ordered Cs2Te0.8Se0.2 (space group I4/m) by r2SCAN+rVV10 -> field gradient Vzz (Te) 0.44 ×10²¹ V/m², field gradient's asymmetry (Te) 0.89, field gradient Vzz (Se) 0.058 ×10²¹ V/m², field gradient's asymmetry (Se) 0.00
Hf2FeGa (space group P4/mmm) by r2SCAN -> field gradient Vzz (Ga) -2.78 ×10²¹ V/m², field gradient's asymmetry (Ga) 0.00, quadrupole coupling size (Ga) 11.5 MHz, highest NQR line (Ga) 5.76 MHz
Rb2MnU2Se6 (space group C2/m) by r2SCAN+rVV10 -> field gradient Vzz (Rb) -5.24 ×10²¹ V/m², field gradient's asymmetry (Rb) 0.03, quadrupole coupling size (Rb) 16.9 MHz, highest NQR line (Rb) 8.45 MHz, field gradient Vzz (Mn) 0.91 ×10²¹ V/m², field gradient's asymmetry (Mn) 0.79
Mg6RhAu3 (space group P2_1/m) by r2SCAN -> field gradient Vzz (Rh) -1.09 ×10²¹ V/m², field gradient's asymmetry (Rh) 0.92
Y4AuSeS2 (space group P2/m) by r2SCAN -> field gradient Vzz (Se) 4.15 ×10²¹ V/m², field gradient's asymmetry (Se) 0.47
La4N2Te3 (space group C2/c) by r2SCAN+rVV10 -> field gradient Vzz (N) 0.75 ×10²¹ V/m², field gradient's asymmetry (N) 0.56, quadrupole coupling size (N) 0.368 MHz, highest NQR line (N) 0.328 MHz
Ag3BiTe4 (space group Pmn21) by r2SCAN+rVV10 -> field gradient Vzz (Bi) -1.50 ×10²¹ V/m², field gradient's asymmetry (Bi) 0.90, quadrupole coupling size (Bi) 15.4 MHz, highest NQR line (Bi) 2.38 MHz
Li2PbTcCl8 (space group P-1) by r2SCAN+rVV10 -> field gradient Vzz (Li) 0.085 ×10²¹ V/m², field gradient's asymmetry (Li) 0.77, quadrupole coupling size (Li) 0.082 MHz, highest NQR line (Li) 0.045 MHz, field gradient Vzz (Pb) 24.4 ×10²¹ V/m², field gradient's asymmetry (Pb) 0.71